At the DFT-PBEsol level, PdPt3Ge4 [Pm] shows an average DOS within approximately ±0.4 eV of the Fermi level of 0.271 states/eV per atom and a formation energy referenced to the Pnma phases of PtGe and PdGe of -7.784 meV per atom.

According to DFT-PBEsol, substitutional sulfur on the phosphorus site (S$_{\mathrm{P}}$) in cubic ordered SnAs$_{0.75}$P$_{0.25}$ [Pm$\bar{3}$m] (1/4 substitution) has an average DOS within approximately ±0.4 eV of the Fermi level of 0.374 states/eV per atom.

At the DFT (LDA) level, substitutional lead on the silver site (Pb$_{\mathrm{Ag}}$) (next to 6 Ag and 6 Al) in trigonal Al$_{5}$Cu$_{2}$Ag$_{5}$ [P3m1] (Pb doping level: 6.67%) shows an average DOS within approximately ±0.4 eV of the Fermi level of 0.310 states/eV per atom.

At the DFT-PBEsol level, tetragonal Al$_{6}$Ni$_{5}$Rh [P4/mmm] shows an average DOS within approximately ±0.4 eV of the Fermi level of 0.406 states/eV per atom.

At the DFT-PBE level, a neutral selenium-site vacancy (V$_{\mathrm{Se}}$) in cubic CdSe [Fm$\bar{3}$m] (32-site supercell) (remark: doubtful) shows an average DOS within approximately ±0.4 eV of the Fermi level of 0.119 states/eV per atom.

According to DFT-r2SCAN, L12 Au$_{3}$Pd [Pm$\bar{3}$m] has an average DOS within approximately ±0.4 eV of the Fermi level of 0.348 states/eV per atom.

According to DFT-r2SCAN, cubic Ga$_{2}$Au [Fm$\bar{3}$m] (remark: doubtful) has an average DOS within approximately ±0.4 eV of the Fermi level of 0.273 states/eV per atom.

According to TPSS, TiVSi2 [Pmm2] has an average DOS within approximately ±0.4 eV of the Fermi level of 0.612 states/eV per atom.

According to DFT-r2SCAN, monoclinic AgMo [P2$_{1}$/m] has an average DOS within approximately ±0.4 eV of the Fermi level of 0.520 states/eV per atom.

According to LDA (VWN), hexagonal MoTiN$_{2}$ [P$\bar{6}$m2] has an average DOS within approximately ±0.4 eV of the Fermi level of 0.340 states/eV per atom.

According to rVV10, TaNbC2 [R-3m] has an average DOS within approximately ±0.4 eV of the Fermi level of 0.338 states/eV per atom.

At the SCAN level, inverse Heusler Mn2RuSi [F-43m] (remark: doubtful) shows an average DOS within approximately ±0.4 eV of the Fermi level of 0.391 states/eV per atom, a near-E$_{F}$ spin polarization of 97.06 % and a maximum site-projected spin moment of 3.098 Bohr magnetons.

According to LDA+U, hexagonal VZnLi$_{2}$O$_{4}$ [P$\bar{6}$m2] has an average DOS within approximately ±0.4 eV of the Fermi level of 0.091 states/eV per atom.

At the DFT-PBE level, a neutral C vacancy in Nb2CN [R-3m] (28-atom cell) shows an average DOS within approximately ±0.4 eV of the Fermi level of 0.365 states/eV per atom.

According to GFN1-xTB (tight binding), hexagonal MoNbSe$_{4}$ [P$\bar{6}$m2] has an average DOS within approximately ±0.4 eV of the Fermi level of 0.586 states/eV per atom.

At the DFT-PBE level, substitutional zinc on the aluminum site (Zn$_{\mathrm{Al}}$) (site 1 of 2) in tetragonal Al$_{2}$NiNb [I$\bar{4}$m2] (1/18 substitution) shows an average DOS within approximately ±0.4 eV of the Fermi level of 0.806 states/eV per atom.